{"compound": "PtAu2", "space_group": "I4/mmm", "system": "Fe substituting for Pt, 1 in 9", "method": "BLYP", "remark": "doubtful: it includes the strain energy of another functional's geometry", "substitution energy [eV]": -0.08}
{"compound": "CsFeF4", "space_group": "No. 57", "system": "Co(Fe) defect, 25% Co", "method": "LDA+U", "remark": "not the ground state", "net spin moment of the cell [μB]": 19, "largest spin moment on one atom [μB]": 4.332}
{"compound": "LaRh2P2", "space_group": "No. 154", "system": "H(i)^× defect, 30-atom cell", "method": "HSE06", "density of states within about 0.4 eV of the Fermi level [states/eV per atom]": 0.356}
{"compound": "BaPbAlBiO6", "space_group": "No. 216", "method": "HSE06", "energy of formation [eV per atom]": -1.84}